DFT results

DFT-PBE gives TaNbP2 (Imm2) (-0.8% biaxial strain in the (001) plane) a softest optical mode frequency at q = 0 (negative if unstable) of 160.0 1/cm.